DFT results

When the (110) surface of W4Rh5Zn [P4/mmm] (3.9 Å film) is calculated with HSE, the calculated bandgap is 0.00 eV. When a neutral Al-on-P antisite defect (Al_P) (site 1 of 5) in In4Al2NP5 [Pm, #6] (24-atom cell) is calculated with HSE, the calculated energy gap between occupied and unoccupied states is 0.000 eV.